* Mg2Pt3In2 (R-3m): r2SCAN reflectivity at 450 nm 50 %, reflectivity at 550 nm 60 %, reflectivity at 633 nm 65 %, reflectivity at 650 nm 67 %
* Hf6CoPt2 (Amm2): r2SCAN reflectivity at 450 nm 51 %, reflectivity at 550 nm 52 %, reflectivity at 633 nm 55 %, reflectivity at 650 nm 55 %
* orthorhombic CsRbAgCl4 (Cmcm): r2SCAN+rVV10 reflectivity at 450 nm 10 %, reflectivity at 550 nm 4 %, reflectivity at 633 nm 10 %, reflectivity at 650 nm 16 %
* hexagonal Zr5GaSi3 (P63/mcm): r2SCAN reflectivity at 450 nm 46 %, reflectivity at 550 nm 51 %, reflectivity at 633 nm 51 %, reflectivity at 650 nm 52 %
* tetragonal LaTiTaGe2 (I-4m2): r2SCAN reflectivity at 450 nm 44 %, reflectivity at 550 nm 47 %, reflectivity at 633 nm 50 %, reflectivity at 650 nm 50 %
* hexagonal BaScZn4 (P6/mmm): r2SCAN reflectivity at 450 nm 46 %, reflectivity at 550 nm 46 %, reflectivity at 633 nm 48 %, reflectivity at 650 nm 51 %
* orthorhombic HfNb5Mo6 (Immm): r2SCAN reflectivity at 450 nm 55 %, reflectivity at 550 nm 54 %, reflectivity at 633 nm 56 %, reflectivity at 650 nm 57 %
* tetragonal Sc2MgPt9 (P4/mmm): r2SCAN reflectivity at 450 nm 69 %, reflectivity at 550 nm 60 %, reflectivity at 633 nm 54 %, reflectivity at 650 nm 53 %
* orthorhombic BaMgZn2 (Pnma): r2SCAN reflectivity at 450 nm 61 %, reflectivity at 550 nm 61 %, reflectivity at 633 nm 63 %, reflectivity at 650 nm 64 %
* Ta2NiTe5 (Cmcm): r2SCAN+rVV10 reflectivity at 450 nm 39 %, reflectivity at 550 nm 41 %, reflectivity at 633 nm 40 %, reflectivity at 650 nm 40 %
* tetragonal La2Ru5Ga9 (I4/mmm): r2SCAN reflectivity at 450 nm 45 %, reflectivity at 550 nm 47 %, reflectivity at 633 nm 50 %, reflectivity at 650 nm 50 %
* orthorhombic La3Ni4Sb4 (Immm): r2SCAN reflectivity at 450 nm 40 %, reflectivity at 550 nm 41 %, reflectivity at 633 nm 44 %, reflectivity at 650 nm 45 %
* tetragonal Ru2PdGa4 (I4/mmm): r2SCAN reflectivity at 450 nm 38 %, reflectivity at 550 nm 41 %, reflectivity at 633 nm 48 %, reflectivity at 650 nm 50 %
* rhombohedral Hf2AsP (R3m): r2SCAN reflectivity at 450 nm 44 %, reflectivity at 550 nm 50 %, reflectivity at 633 nm 49 %, reflectivity at 650 nm 49 %
* BaMgAg (Pnma): r2SCAN reflectivity at 450 nm 52 %, reflectivity at 550 nm 63 %, reflectivity at 633 nm 64 %, reflectivity at 650 nm 65 %
* monoclinic Ag2Zn3 (C2/m): r2SCAN reflectivity at 450 nm 66 %, reflectivity at 550 nm 66 %, reflectivity at 633 nm 70 %, reflectivity at 650 nm 72 %